Simulation summary

the third intermediate in the aqueous cleavage of the Ge-Ge bond of GeH(OH)2-GeH3 (a cluster model of germanium) by F⁻, 3 further explicit waters, etchant at 1 mol/L, associative path; at this point: with the bond broken and a new group on the center / B3LYP-D4/C-PCM / Ge–Ge(leaving group) distance 4.484 Å / Ge–F distance to the incoming group 1.872 Å / entering group–reaction centre–leaving group bond angle 139 °
amorphous oxide with a metal composition of In:Ga:Zn = 3:1:1, Zn atom (neighbours O at 1.96, 2.03, 2.03 and 2.04 Å; nearest metal Zn at 3.12 Å), defect-free, quenched sample 4 / r2SCAN ΔSCF (remark: not checked against measurements; a learned potential made the glass) / Zn 2p chemical shift in binding energy, referenced to the average of all Zn sites in the defect-free film 0.10 eV
Cu2O(100) with bridging OH at an areal density of 5.6/nm², standing in for copper's native oxide, bis(ethylcyclopentadienyl)ruthenium adsorbed on a full inhibitor layer of acetylacetone (enol) (bound by Hacac + OH* → C5H7O2* + H2O; 2.8 per nm²), 1.43 nm² cell / transition-state theory on r2SCAN+rVV10 (remark: not checked against measurements; with estimated vibrations) / log10 of the molecular desorption rate constant in s⁻¹ at 150 °C 11.9
ScRu3C (Pm-3m), r2SCAN structure / DFT-PBEsol / vF (Fermi-surface average) 4.38 ×10⁵ m/s
freestanding Hf0.5Zr0.5O2 membrane with (010) faces and 6 cation layers, derived from the polar oIII polymorph (Pca2_1), polar axis c, Hf and Zr in alternate planes, with 1 × (O replaced by 2 Cl) on each face per 27 Å² cell / HSE06 on r2SCAN+rVV10 geometries (remark: not checked against measurements; the k-mesh can miss a band edge) / ionisation energy I (mean of top and bottom faces) 8.39 eV / Eea averaged over the two sides 3.97 eV / computed band gap (counting any surface states) 4.4 eV
the gas-phase dissociative ionization e⁻ + MgH(iPr) → Mg(iPr) + H⁺ + 2 e⁻ / CCSD(T)//ωB97X-D3(BJ) (remark: not checked against measurements) / reaction threshold energy from thermochemistry at 0 K 16.51 eV
lone manganese adatom on bare cubic-phase TaN(100) with a distorted structure, unreacted with the surface / RPBE (remark: the same calculation in r2SCAN+rVV10 missed its lab check; rests on an intact structure that is metastable against reacting with the surface; a soft, vacancy-free slab, unlike the real crystal) / atomic binding energy to the surface, referenced to the atom in vacuum (positive if bound) 1.60 eV
the gas-phase dissociation NbO2Br⁺ → NbO2⁺ + Br / ωB97M-V//ωB97X-D3(BJ) (remark: not checked against measurements) / energy change on dissociation at 0 K 1.15 eV
amorphous SiO2 slab terminated with OH at an areal density of 4.1 nm⁻², etch step (*O)3SiF + HF(g) + iPrOH(g) → (*O)2SiF2 + *OH + CH3(CH(CH3)(OH))(g) (HF breaking the Si-O back bond, with iPrOH as the proton's relay), at the Si that starts bonded to F at 1.58, O at 1.60, O at 1.61 and O at 1.63 Å, whose 1.61 Å bond breaks, 1.45 nm² cell / HSE06-D3(BJ)//r2SCAN+rVV10 (remark: one patch of a glass that a learned potential made; one site of one small amorphous model; the reference surface relaxed to a lower form; the surface is metastable, as it has a lower form) / computed thin-slab energy gap before the reaction step, taking surface states into account 7.35 eV / vacuum-referenced highest occupied eigenvalue of the slab prior to the step -9.27 eV / position of the slab's lowest empty level prior to reaction, with the vacuum level set to zero -1.92 eV / computed thin-slab band gap including surface states after the reaction step and removal of any gaseous product 7.31 eV / slab HOMO energy vs. vacuum after reaction, with any gas-phase product removed -9.08 eV / lowest unoccupied energy level of the slab relative to vacuum after the reaction step and removal of any gaseous product -1.77 eV
clean W(100), one impact of a neutral 8 eV He atom, incident along the normal, on a line that passes 0.46 Å from W at the top and 1.80 Å from W 1.5 Å below the top, slab at 0 K / r2SCAN molecular dynamics (remark: one trajectory, not a mean) / peak depth of the impinging He relative to the slab's highest atom (negative on the vacuum side) -1.13 Å / projectile–W d_min over the whole run 1.25 Å / max. recoil energy (target W atoms) 0.46 eV
the gas-phase dissociative ionization e⁻ + SiMe2(OSiMe3)2 → (CH3)3SiOSi(CH3)OSi(CH3)3⁺ + CH3 + 2 e⁻, parent molecule: octamethyltrisiloxane / PBE0-D3(BJ)//ωB97X-D3(BJ) (remark: not checked against measurements) / reaction threshold energy from thermochemistry at 0 K 9.45 eV
V_O in amorphous Ga-Zn-O (Ga:Zn = 5:1 at. ratio), 174-atom sample no. 5 / DFT-r2SCAN (remark: a learned potential made the glass; not checked against measurements; the RPA puts such levels lower in energy) / +2/0 transition level depth below the conduction band edge, from the global-minimum site of each charge state 0.20 eV
the reaction H2* → 2 H* on Ir(111) / optB88-vdW//rev-vdW-DF2 (remark: not checked against measurements) / ΔE of reaction with adsorbates at infinite separation -0.88 eV
amorphous Si3N4 with 4.3×10¹⁴ cm⁻² NH2 and 4.3×10¹⁴ cm⁻² NH, reaction Mo(CO)6 → MoC6O6(NH2)* (in which the surface's Si-N bond parts, with what it took from the surface in brackets) at a full inhibitor layer of benzenethiol (bound by PhSH + NH2* → C6H5S* + NH3; 3.4 per nm²), 1.16 nm² cell / r2SCAN+rVV10 (remark: one patch of a glass that a learned potential made; the slab has a lower form) / QTAIM charge of the reacting Si atom at the transition state 3.16 e / QTAIM charge of the reacting N atom at the transition state -1.66 e / QTAIM charge of the reacting C atom at the transition state 0.92 e / QTAIM charge of the reacting O atom at the transition state -1.29 e
otherwise clean Si(001)-2×1, with one As atom in the nearest like top site that isn't bonded to the site, reaction Cl* + H* → HCl(g) (recombinative desorption) at neighbouring atoms of two dimers in one row (Si-Cl and Si-H), 2.36 nm² cell / RPBE//r2SCAN+rVV10 (remark: not checked against measurements) / reaction energy with products at infinite separation 2.12 eV
single Zn adatom on a (1×1) Zn monolayer on Cu(111) / transition-state theory on r2SCAN+rVV10 (remark: not checked against measurements; the added element's arrangement is assumed; only a scale, as the barrier is under 3 kT) / hopping rate per path in the easiest direction at 25 °C 4.7e+11 s⁻¹ / hopping rate per path in the easiest direction at 100 °C 5.7e+11 s⁻¹ / hopping rate per path in the easiest direction at 250 °C 7.1e+11 s⁻¹ / hopping rate per path in the easiest direction at 400 °C 7.9e+11 s⁻¹
P at the (11-24)[1-100] symmetric tilt grain boundary in hcp Ru, one solute atom per 0.65 nm² / DFT-PBEsol (remark: only its sign in r2SCAN was checked against measurements) / Rice-Wang change in work of separation per solute atom, solute at its most stable site on either fracture surface (negative if embrittling) -1.13 eV
HCl on clean InAs(110), coverage 0.64 per nm², intact / r2SCAN+rVV10 / Bader charge on the adsorbate (net, positive for electron loss) -0.13 e / change in vacuum level on adsorption 0.05 eV
wurtzite gallium nitride, interstitial Ru, net spin 0 μB at charge +2 and 1 μB at charge +1 / HISS (remark: one charge is never the lowest (negative U); such values missed their lab check) / emission linewidth at 0 K for hole capture by the +1 charge state 0.48 eV
Pca2₁ HfO2 with 3.12% Ca on cation sites, compensated by vacancies on 1.56% of O sites, (111) film at +1% biaxial strain, one quasi-random Hf31CaO63 cell, uniform polarization reversal with oxygen crossing the cation planes, through Pbcm / DFT-r2SCAN (remark: the same calculation in r2SCAN+rVV10 missed its lab check; real films switch at far lower fields) / Ec,int from the path's maximum slope, forward direction 20.1 MV/cm / Ec,int from the path's maximum slope, backward direction 19.2 MV/cm
MoO2Cl2 adsorbed on the hydroxylated (0001) surface of wurtzite ZnO with 5.6 bridging OH per nm², coverage 0.92 per nm², intact / r2SCAN+rVV10 (remark: not checked against measurements; partly dissociated, with a bond stretched by over 18%; the slab has an unscreened polarization field; a bond of the surface opens) / energy of adsorption, negative when adsorption is favorable -3.69 eV
InMe3 adsorbed on Si0.5Ge0.5(100)-(2×1), with one Cl on each dimer atom, coverage 0.82 per nm², intact / ωB97M-V//r2SCAN+rVV10 (remark: not checked against measurements; partly dissociated, with a bond stretched by over 18%; one random arrangement of the alloy; at best metastable, as a reacted form is lower in r2SCAN+rVV10; a bond of the surface opens) / energy of adsorption, negative when adsorption is favorable -0.55 eV
C on O's site in free-standing monolayer SnO / DFT-HSE06 (remark: such sites, shapes and spins missed their lab check) / net spin magnetic moment (q = -2) 0.0 μB / nearest-neighbor distance of the C atom (to Sn) in the -2 charge state 2.15 Å / C Bader charge, charge state -2 -1.69 e
N≡Si3 in place of •Si≡Si3 near the (001) Si/HfO2 interface, 0.7 Å into the Si from interface 2, the lower (001) face of Si against HfO2 / HISS (remark: one site in one model; not checked against measurements) / passivation reaction energy (negative if exothermic) exchanging atoms with N2 molecules and Si (Fermi level at mid-gap of Si) -0.60 eV
gaseous TiCl2(NH2), name: amidodichlorotitanium / ωB97M-V//ωB97X-D3(BJ) / ΔE_relax (cation, neutral geometry → cation geometry) -0.27 eV / energy change of the anion on relaxation from the neutral geometry -0.43 eV
TaI4 (P-1) / rev-vdW-DF2 (remark: not checked against measurements) / heat of formation at 298 K from solid tantalum and I2 gas at 1 bar, with harmonic phonons -0.737 eV per atom
gaseous Bi(NH2)⁻, doublet, anion of: amidobismuth / ωB97X-D3(BJ) / internuclear separation R(Bi–N) 2.208 Å
a-Ta2O5 slab with 4.7 surface OH per nm², reaction C6H6N* + H2O → aniline + OH* at a full inhibitor layer of aniline (bound by aniline + OH* → C6H6N* + H2O; 3.9 per nm²), 1.27 nm² cell / r2SCAN+rVV10 (remark: one patch of a glass that a learned potential made; the slab has a lower form) / zero-point energy of the transition state less that of the separated reactants 0.00 eV
the fourth transition state in the aqueous cleavage of the Si-Si bond of SiH2(SiH3)-SiH3 (a cluster model of silicon) by F⁻, 1 further explicit water, etchant at 1 mol/L, associative path; at this point: H transfer / B3LYP-D4/C-PCM / Si–Si(leaving group) distance 4.357 Å / imaginary frequency (absolute value) 821 1/cm
non-crystalline HfO2 with 6.7 F atoms per square nanometre, reaction Hf(HCOO)3* + F* + HCOOH(g) → Hf(HCOO)4* + HF(g) at a top Hf atom (originally bonded to 5 F and 1 O), 1.19 nm² cell / HSE06-D3(BJ)//r2SCAN+rVV10 (remark: not checked against measurements; a state may be metastable; one patch of a glass that a learned potential made; the surface is metastable, as it has a lower form) / ΔE_uptake of the ligand 0.18 eV
hydroxylated α-Al2O3(0001) slab bearing 15.3 bridging OH per square nanometer of surface, band of the O-H stretch of hydrogen-bonded OH bonded to two Al and Hf (2 modes per cell) at the reacting site after the step O-H* + HfCl4 → O-HfCl3* + HCl, 1.4 nm² cell / r2SCAN+rVV10 (remark: such values missed their lab check in r2SCAN+rVV10; the product may have lower forms) / ω_harm (lowest mode of the band) 3372 1/cm / maximum harmonic wavenumber among the band's modes 3401 1/cm
amorphous In-Ga-Zn oxide (In:Ga:Zn = 1:4:1), Ga atom (bonded to 4 O; 3.35 Å from the defect) at an O vacancy holding one H (charge -1; as H on metal; the missing O was bonded to 1 In and 2 Ga; nearest metals Ga at 1.5 Å, In at 1.6 Å, Ga at 2.3 Å, Ga at 3.3 Å and Zn at 3.6 Å) / DFT-r2SCAN (remark: not checked against measurements; a learned potential made the glass; metals trap two of the electrons, and in HSE06 such forms are almost never as stable as charge +1; without the cell's charged background, about 0.2 eV higher per unit of positive charge; with the core hole its sign may differ) / initial-state Ga 1s core-level binding energy shift relative to the Ga average in the defect-free film 0.19 eV / initial-state Ga 1s core-level binding energy shift relative to the same atom in the defect-free structure -0.11 eV